{"compound": "monoclinic zinc diarsenide", "system": "at 600 K", "method": "r2SCAN meta-GGA", "lattice thermal conductivity [W/(m K)]": 4.8, "isotopically pure lattice thermal conductivity [W/(m K)]": 4.9, "lattice thermal conductivity in 100 nm grains [W/(m K)]": 2.6, "lattice thermal diffusivity [mm²/s]": 2.8, "isochoric heat capacity [MJ/(m³ K)]": 1.75, "heat capacity weighted anharmonic linewidth percent of frequency": 2.4}
{"compound": "FeIn(BO3)2", "space_group": "R-3, No. 148", "system": "at 300 K", "method": "r2SCAN+U", "lattice thermal conductivity (a) [W/(m K)]": 15, "lattice thermal conductivity (b) [W/(m K)]": 15, "lattice thermal conductivity (c) [W/(m K)]": 13}